Relaxed structures from a DFT study of the gas-phase abstraction Hf(CH3O)4 + OH → Hf(CH3O)3(HCHO) + H2O

They can include metastable forms and fragments. Learned potentials proposed many of the starting structures.

The products' complex (4 C, 13 H, 1 Hf and 5 O atoms, doublet), relaxed in ωB97X-D3(BJ):
23
pbc="F F F"
Hf -0.184 -0.067 0.053
C 0.162 -2.387 -2.205
H -0.729 -2.953 -2.531
H 0.797 -3.061 -1.603
H 0.727 -2.094 -3.108
O -0.214 -1.261 -1.471
C -1.86 2.529 -1.139
H -2.154 2.272 -2.172
H -1.271 3.464 -1.171
H -2.779 2.725 -0.557
O -1.121 1.5 -0.561
C 2.172 1.997 0.309
H 1.443 2.736 -0.071
H 3.009 1.939 -0.409
H 2.572 2.374 1.268
O 1.584 0.733 0.486
C -1.332 -1.449 2.663
H -1.236 -1.024 3.673
H 0.637 -1.991 1.926
H -1.899 -2.383 2.537
O -1.315 -0.597 1.638
O 1.117 -1.78 1.099
H 1.875 -1.222 1.343

The reactants' complex (4 C, 13 H, 1 Hf and 5 O atoms, doublet), relaxed in ωB97X-D3(BJ):
23
pbc="F F F"
Hf 0.22 0.084 -0.375
C 0.384 -2.688 -2.144
H -0.564 -2.645 -2.71
H 0.388 -3.622 -1.552
H 1.215 -2.744 -2.87
O 0.525 -1.577 -1.315
C -2.653 1.447 -1.167
H -2.769 1.796 -2.21
H -2.591 2.337 -0.514
H -3.565 0.885 -0.895
O -1.52 0.646 -1.037
C 1.028 2.513 1.693
H 0.843 3.442 2.257
H 1.923 2.587 1.037
H 1.25 1.653 2.359
O -0.023 2.153 0.89
C 0.326 -1.719 2.225
H 1.138 -1.716 2.975
H 0.48 -2.591 1.563
H -0.629 -1.863 2.763
O 0.316 -0.516 1.506
O 1.809 1.178 -0.908
H 2.466 0.959 -1.572
